bare W(110) slab, reaction MoO2Cl2 → MoOCl2* + O* at a full inhibitor layer of pyridine (bound by pyridine → C5H4N* + ½ H2; 4.7 per nm²), less one molecule per cell,, simulation cell cross-section 1.48 nm² by r²SCAN+rVV10 (remark: the inhibitors move aside, over an unknown barrier) => Bader charge of the reacting Mo atom at the transition state 1.03 e, Bader charge of the reacting O atom at the transition state -1.10 e
bare Mo(110) slab, reaction Ru(EtCp)2 → C14H17Ru* + H* (by C-H scission; Ru(EtCp)2 = bis(ethylcyclopentadienyl)ruthenium) at a full inhibitor layer of butanal (bound by butanal → C4H7O* + ½ H2; 5.9 per nm²), simulation cell cross-section 1.54 nm² by r²SCAN+rVV10 (remark: the inhibitors move aside, over an unknown barrier) => Bader charge of the reacting Mo atom at the transition state 0.28 e, Bader charge of the reacting C atom at the transition state -0.23 e, Bader charge of the reacting H atom at the transition state -0.19 e